Computed values

Task: estimate the scalar-relativistic ωB97M-V result for a two-atom system of uncharged Pd and Au in free space (lowest-energy electronic solution found, head-on encounter, energy as E$_{CM}$) (remark: not checked against measurements).
Answer: r$_{min}$ at 1000 eV 0.745 Å and r$_{min}$ at 3000 eV 0.548 Å

Q: What does scalar-relativistic Hartree-Fock give for a two-atom system of uncharged Be and Ni in free space (lowest-energy electronic solution found, head-on encounter, energy as E$_{CM}$) (remark: not checked against measurements)?
A: The r$_{min}$ at 3 eV is 1.597 Å, the r$_{min}$ at 10 eV is 1.200 Å, the r$_{min}$ at 30 eV is 0.898 Å, the r$_{min}$ at 100 eV is 0.661 Å, the r$_{min}$ at 300 eV is 0.4671 Å and the r$_{min}$ at 1000 eV is 0.2917 Å.

Q: What does scalar-relativistic CCSD(T) give for a two-atom system of uncharged Si and S in free space (lowest-energy electronic solution found, head-on encounter, energy as E$_{CM}$) (remark: not checked against measurements)?
A: The r$_{min}$ at 1000 eV is 0.4159 Å and the r$_{min}$ at 3000 eV is 0.2507 Å.

Task: estimate the scalar-relativistic PBE0 result for a two-atom system of uncharged Nb and Ir in free space (lowest-energy electronic solution found, head-on encounter, energy as E$_{CM}$) (remark: not checked against measurements; lacks spin-orbit coupling, which matters here).
Answer: r$_{min}$ at 1 eV 1.676 Å, r$_{min}$ at 3 eV 1.634 Å, r$_{min}$ at 10 eV 1.531 Å, r$_{min}$ at 30 eV 1.378 Å and r$_{min}$ at 100 eV 1.162 Å

Q: What does scalar-relativistic CCSD(T) give for a two-atom system of uncharged Cl and Ir in free space (lowest-energy electronic solution found, head-on encounter, energy as E$_{CM}$) (remark: not checked against measurements; lacks spin-orbit coupling, which matters here)?
A: The r$_{min}$ at 1 eV is 1.680 Å, the r$_{min}$ at 3 eV is 1.618 Å, the r$_{min}$ at 10 eV is 1.482 Å, the r$_{min}$ at 30 eV is 1.296 Å and the r$_{min}$ at 100 eV is 1.056 Å.

Q: What does scalar-relativistic MP2 give for a two-atom system of uncharged Li and Ga in free space (lowest-energy electronic solution found, head-on encounter, energy as E$_{CM}$) (remark: not checked against measurements)?
A: The r$_{min}$ at 1000 eV is 0.2687 Å and the r$_{min}$ at 3000 eV is 0.1596 Å.

Q: What does scalar-relativistic r2SCAN give for a two-atom system of uncharged Ge and Br in free space (lowest-energy electronic solution found, head-on encounter, energy as E$_{CM}$) (remark: not checked against measurements)?
A: The r$_{min}$ at 1000 eV is 0.602 Å and the r$_{min}$ at 3000 eV is 0.4188 Å.

Q: What does scalar-relativistic CCSD(T) give for an isolated pair of neutral C and Y atoms (lowest electronic state found, head-on collision, by centre-of-mass energy) (remark: not checked against measurements)?
A: The r$_{min}$ at 1000 eV is 0.3954 Å and the r$_{min}$ at 3000 eV is 0.2487 Å.

Task: estimate the scalar-relativistic ωB97M-V result for a two-atom system of uncharged Zn and Tc in free space (lowest-energy electronic solution found, head-on encounter, energy as E$_{CM}$) (remark: not checked against measurements).
Answer: r$_{min}$ at 1000 eV 0.610 Å and r$_{min}$ at 3000 eV 0.4355 Å

Q: What does scalar-relativistic MP2 give for a two-atom system of uncharged K and Rh in free space (lowest-energy electronic solution found, head-on encounter, energy as E$_{CM}$) (remark: not checked against measurements)?
A: The r$_{min}$ at 30 eV is 1.272 Å, the r$_{min}$ at 100 eV is 1.019 Å, the r$_{min}$ at 300 eV is 0.803 Å, the r$_{min}$ at 1000 eV is 0.575 Å and the r$_{min}$ at 3000 eV is 0.393 Å.

Q: What does scalar-relativistic r2SCAN give for a two-atom system of uncharged Ar and Zn in free space (lowest-energy electronic solution found, head-on encounter, energy as E$_{CM}$) (remark: not checked against measurements)?
A: The r$_{min}$ at 1 eV is 2.284 Å, the r$_{min}$ at 3 eV is 1.899 Å, the r$_{min}$ at 10 eV is 1.535 Å, the r$_{min}$ at 30 eV is 1.248 Å, the r$_{min}$ at 100 eV is 0.947 Å and the r$_{min}$ at 300 eV is 0.711 Å.

Task: estimate the scalar-relativistic PBE0 result for an isolated pair of neutral Os and Pb atoms (lowest electronic state found, head-on collision, by centre-of-mass energy) (remark: not checked against measurements).
Answer: r$_{min}$ at 300 eV 1.042 Å, r$_{min}$ at 1000 eV 0.792 Å and r$_{min}$ at 3000 eV 0.596 Å